DFT results

1. BAlNP (R3m), (11-20) face, film 7.9 angstroms in thickness: GGA-PBEsol electron affinity 4.3 eV
2. AlGa3As4 (P3m1), (11-20) face, film 6.1 angstroms in thickness: GGA-PBE electron affinity 4.4 eV